First-principles data

Compound, Space group, Theory, Frequency of the softest zone-centre optic mode with a machine-learning interatomic potential (negative when imaginary) [cm-1], Highest Γ-point phonon frequency without LO-TO splitting (machine-learning potential) [cm-1], "Lowest cell-doubling zone-boundary phonon frequency (MLIP, imaginary modes shown as negative) [cm-1]", "Imaginary soft-mode frequency from an ML potential (most negative value, 0 if none) [cm-1]", Upper limit of the phonon spectrum predicted by an ML potential [cm-1]
LiZn₃, R3̄c, "a learned potential, harmonic, on a structure that the potential relaxed and DFT didn't", -38, 393, 44, -38, 398